With r²SCAN, we obtain for Sr4Zr3TiO12 [P-1] a rms displacement along one axis at 0 K (Sr) of 0.043 Å, a rms displacement along one axis at 0 K (Zr) of 0.032 Å, a rms displacement along one axis at 0 K (Ti) of 0.041 Å and a rms displacement along one axis at 0 K (O) of 0.061 Å. Calculations on Bi4CaO13Si3 [P63] with r²SCAN yield a rms displacement along one axis at 0 K (Ca) of 0.052 Å, a rms displacement along one axis at 0 K (Bi) of 0.032 Å, a rms displacement along one axis at 0 K (Si) of 0.042 Å and a rms displacement along one axis at 0 K (O) of 0.063 Å. With r²SCAN, we obtain for Gd3La13O24 [C2] a rms displacement along one axis at 0 K (La) of 0.032 Å, a rms displacement along one axis at 0 K (Gd) of 0.031 Å and a rms displacement along one axis at 0 K (O) of 0.060 Å. Calculations on CuGd2O4 [Cmce] with r²SCAN yield a rms displacement along one axis at 0 K (Gd) of 0.031 Å, a rms displacement along one axis at 0 K (Cu) of 0.039 Å and a rms displacement along one axis at 0 K (O) of 0.057 Å. Calculations on Ag2GeMnS4 [I-4] with r²SCAN yield a rms displacement along one axis at 0 K (Ag) of 0.057 Å, a rms displacement along one axis at 0 K (Mn) of 0.053 Å, a rms displacement along one axis at 0 K (Ge) of 0.043 Å and a rms displacement along one axis at 0 K (S) of 0.055 Å. With r²SCAN, we obtain for O12P4RbSm [C2/c] a rms displacement along one axis at 0 K (Rb) of 0.057 Å, a rms displacement along one axis at 0 K (Sm) of 0.032 Å, a rms displacement along one axis at 0 K (P) of 0.042 Å and a rms displacement along one axis at 0 K (O) of 0.061 Å. With r2SCAN+U, we obtain for Li2NiW2O8 [P-1] a rms displacement along one axis at 0 K (Li) of 0.085 Å, a rms displacement along one axis at 0 K (Ni) of 0.040 Å, a rms displacement along one axis at 0 K (W) of 0.027 Å and a rms displacement along one axis at 0 K (O) of 0.054 Å. With r²SCAN, we obtain for N3OZr4 [Cmmm] a rms displacement along one axis at 0 K (Zr) of 0.033 Å, a rms displacement along one axis at 0 K (O) of 0.057 Å and a rms displacement along one axis at 0 K (N) of 0.053 Å. With r²SCAN, we obtain for O3-type CrNaS2 a rms displacement along one axis at 0 K (Na) of 0.068 Å, a rms displacement along one axis at 0 K (Cr) of 0.041 Å and a rms displacement along one axis at 0 K (S) of 0.049 Å. With r²SCAN, we obtain for CdF6Pt [R-3] a rms displacement along one axis at 0 K (Cd) of 0.042 Å, a rms displacement along one axis at 0 K (Pt) of 0.033 Å and a rms displacement along one axis at 0 K (F) of 0.067 Å. Calculations on RbPSeS2 [Immm] with r2SCAN+rVV10 yield a rms displacement along one axis at 0 K (Rb) of 0.058 Å, a rms displacement along one axis at 0 K (P) of 0.053 Å, a rms displacement along one axis at 0 K (Se) of 0.051 Å and a rms displacement along one axis at 0 K (S) of 0.067 Å. With r²SCAN, we obtain for AsAuCa [P63/mmc] a rms displacement along one axis at 0 K (Ca) of 0.056 Å, a rms displacement along one axis at 0 K (Au) of 0.039 Å and a rms displacement along one axis at 0 K (As) of 0.046 Å.